Computed values

- CoRb5TeO2 (P4/mmm), barium substituting for rubidium (Ba_{Rb}) (10-fold site), site fraction 1/20: HSE06 largest spin moment on one atom 2.023 μB
- Pu2O2S (P-3m1): PBEsol+SOC (remark: doubtful: the moment doesn't fit the electron count, so bands are partly filled on this k-mesh) largest spin moment on one atom 4.549 μB, largest orbital moment on one atom, in size 2.122 μB
- VKF2Cl2 (P4/mmm): HSE06 largest spin moment on one atom 1.856 μB
- TiCr2Ag2Se6 (10-10) surface (P-31m), slab thickness = 16.3 Å: HSE06 largest spin moment on one atom 3.168 μB